{"compound": "the reaction Ru(dmbd)(CO)3* + O* → Ru(CH3C(CH)C(CH2)CH3)(CO)3* + OH* on Ru(0001) precovered with 5.0 O per nm²", "system": "1.59 nm² cell, dmbd: 2,3-dimethylbutadiene", "method": "r²SCAN+rVV10//rev-vdW-DF2", "remark": "the same calculation in rev-vdW-DF2 missed its lab check on clean surfaces' barriers; the clean surface's cell may differ in width", "TS energy shift, covered minus clean surface, gas-referenced [eV]": 0.95}